First-principles data

formula & symmetry & theory & formation energy [eV/atom] \\
\hline
zircon-type ScPO$_4$ & No. 141 & PBEsol & -3.02 \\
ordered GaAl$_{0.25}$In$_{0.75}$O$_3$ & No. 146 & MACE-MPA-0 (machine-learned potential) & -2.00 \\
GeC$_2$O$_6$ & No. 21 & PBE & -0.89 \\
Pt$_2$Ni$_3$ intermetallic & No. 12 & PET-OMat-S (machine-learned potential) & -0.08 \\